DFT results

Ti2NiIr2AuAl2 (P-4m2) | r2SCAN | CIE L*: 77 | colour parameter a*: 2 | CIELAB b*: 1 | C*: 2
Li3TlTh2Te6 (C2/m) | r2SCAN+rVV10 | Tl-site Vzz: 5.37 ×10²¹ V/m² | ηQ(Tl): 0.31 | Th-site Vzz: -7.16 ×10²¹ V/m² | ηQ(Th): 0.65 | absolute value of eQV_zz/h at the thorium nucleus: 539 MHz | highest ν_NQR(Th): 151 MHz
Sc2BiS (R-3m) | r2SCAN | rigidity modulus: 48.1 GPa | E: 120 GPa | Poisson ratio: 0.25 | volumetric mass density: 6.26 g/cm3 | bulk modulus: 80.0 GPa | universal elastic anisotropy index: 0.63
MgZn4 (Cmcm) | r2SCAN | rigidity modulus: 28.2 GPa | E: 74.7 GPa | Poisson ratio: 0.33 | volumetric mass density: 6.08 g/cm3 | bulk modulus: 69.2 GPa | universal elastic anisotropy index: 1.1
SrCuSn4 (P21/m) | r2SCAN | hyperbolic bandwidth: 0.00 eV | mean imaginary part of the interband dielectric function from 800 to 2500 nm: 47
Tl3BiSn2Te6 (C2/m) | r2SCAN+rVV10 | plasma frequency ωp: 2.46 eV | Fermi-surface rms average of vF: 3.82 ×10⁵ m/s | product of resistivity and mean free path: 33.1 ×10⁻¹⁶ Ω m² | ħω_p,min: 2.35 eV | ωp,max: 2.66 eV | ρλ along the most favorable axis: 29.9 ×10⁻¹⁶ Ω m²
V3MnRu4 (R-3m) | r2SCAN | average Bader volume of V: 9.2 Å3 | average Bader volume of Mn: 10.4 Å3 | average Bader volume of Ru: 17.3 Å3
Tl2IBr (P4/mmm) | r2SCAN+rVV10 | shortest Tl–Br distance: 3.40 Å | shortest Tl–I distance: 3.40 Å
Au6GaSn (R-3) | r2SCAN | interband part of Im ε(ω) at a photon energy of 0.5 eV: 80 | interband part of Im ε(ω) at a photon energy of 0.75 eV: 68 | interband part of Im ε(ω) at a photon energy of 1 eV: 50 | interband part of Im ε(ω) at a photon energy of 1.25 eV: 38 | interband part of Im ε(ω) at a photon energy of 1.5 eV: 31 | interband part of Im ε(ω) at a photon energy of 2 eV: 22
Au2HfTe3 (C2/m) | r2SCAN+rVV10 shifted to the HSE06 gap | n∞: 3.80 | clamped-ion dielectric permittivity ε(∞): 14.5 | real part of the complex refractive index at 589 nm: 4.16 | optical birefringence (λ → ∞): 0.295 | Δn(589 nm): 0.432 | direct absorption edge (α = 1 μm⁻¹): 1.11 eV
Mn3ZnC2 (P63/mmc) | r2SCAN + spin-orbit coupling | magnetocrystalline anisotropy constant: 0.49 MJ/m³ | magnetocrystalline anisotropy energy: 0.064 meV per magnetic atom | μ₀H_a: 0.93 T | magnetic hardness parameter: 0.59 | theoretical (BH)_max: 353 kJ/m³ | magnetization due to electron spin: 1.33 T
TiWNi14 (P4/mmm) | r2SCAN | average Bader volume of Ti: 8.7 Å3 | average Bader volume of W: 13.2 Å3 | average Bader volume of Ni: 11.0 Å3
Ag2Te2Se (P-1) | r2SCAN+rVV10 | electronic DOS at the Fermi energy: 0.17 per eV per atom
NiPt2Al4 (R-3m) | r2SCAN | C11: 262 GPa | C12: 139 GPa | C13: 108 GPa | C33: 270 GPa | C44: 47.6 GPa | C14: -28.6 GPa
La3IrS2 (I4/mmm) | r2SCAN+rVV10 | S-site Vzz: -1.27 ×10²¹ V/m² | ηQ(S): 0.00 | absolute value of eQV_zz/h at the sulfur nucleus: 2.14 MHz | highest ν_NQR(S): 1.07 MHz
MoO2(HPO4)·H2O (P21/m) | r2SCAN+rVV10 | energy separation between the two highest valence bands: 0.19 eV
Mn2Ga3 (P-3m1) | r2SCAN (remark: metallic, and in good metals electrons carry most of the heat) | B/G: 1.55 | longitudinal acoustic velocity: 4.70 km/s | vt: 2.77 km/s | average sound velocity: 3.07 km/s | θ_Debye: 363 K | minimal lattice thermal conductivity (k_min): 0.90 W m⁻¹ K⁻¹
La3Si4 (Immm) | r2SCAN | maximum ρλ over the transport axes: 38.1 ×10⁻¹⁶ Ω m² | current spin polarization: 4 %
CsKGa2I8 (R-3) | r2SCAN+rVV10 | volume: 44 Å3/atom
C12H12Cl3FN4O3S (P1) | r2SCAN+rVV10 | energy separation between the two highest valence bands: 0.02 eV
Ba2LaSe3 (P-3m1) | r2SCAN+rVV10 | Ba 5d projected DOS at the Fermi level (states/eV per Ba atom): 0.29 | La 5d projected DOS at the Fermi level (states/eV per La atom): 0.92 | La 4f projected DOS at the Fermi level (states/eV per La atom): 0.15 | Se 4p projected DOS at the Fermi level (states/eV per Se atom): 0.038
LiV2F6 (P42/mnm) | r2SCAN+U | logarithmic volume derivative of the magnetic moment: 0.03 | bulk modulus: 88.7 GPa
Ta3NbC (C2/m) | r2SCAN | volume: 16 Å3/atom
AcRhF7 (P21) | r2SCAN | hole eff. mass (2° from c): 5.8 m₀ | hole effective mass at 2° from the a* axis: 33 m₀